Computed values

La2BiO2 (I4/mmm)
functional: r²SCAN+rVV10
mean atomic volume: 23.3 Å3/atom

Zr4C3Bi2 (No. 164)
functional: r²SCAN+rVV10
mean atomic volume: 18.4 Å3/atom

Ra2Ba2O7 (No. 129)
functional: HSE
mean atomic volume: 18.8 Å3/atom

Sn4ZnPt5Pd4Lu5 (No. 82)
functional: r²SCAN
mean atomic volume: 19.0 Å3/atom

Ti24Au9N16 (No. 8)
functional: r²SCAN
mean atomic volume: 12.3 Å3/atom

Pt4SmBa (No. 216)
functional: r²SCAN
mean atomic volume: 20.1 Å3/atom

BaHfF6 (R-3)
functional: r²SCAN
mean atomic volume: 14.8 Å3/atom

Ni2Ir5Pt2 (P-3m1)
functional: r²SCAN
mean atomic volume: 13.8 Å3/atom